DFT results

r2SCAN+D3(BJ) predicts that triclinic C₂₂H₁₂S₄ (space group P-1) has a calculated band-gap energy of 1.66 eV. HSE06 gives hexagonal InLiO₂ (space group P6₃/mmc) a density of 4.758 g/cm^3, an average nearest-neighbor distance ⟨dNN⟩ of 1.873 Å, a unit-cell edge length a of 3.287 Å, a length of lattice vector c of 11.47 Å and an avg. NN distance at the In site (6 neighbors) of 2.195 Å. r2SCAN predicts that CsLiHgTe2 (space group I-4m2) has an E_f of -0.93 eV/atom. OFR2 gives orthorhombic LaMn₂Si₂N (space group Cmmm) (+0.5% uniaxial strain parallel to [100]) a magnetic moment per atom of 0.00 μB per atom.